DFT results

## Ca4S3OCl4 [C2, #5]
SevenNet-0 (machine-learned potential) results
remark: doubtful: it includes the strain energy of another functional's geometry
ΔH_mix relative to CaOCl (C2/m) and CaSCl (C2/m): -4.152 meV/atom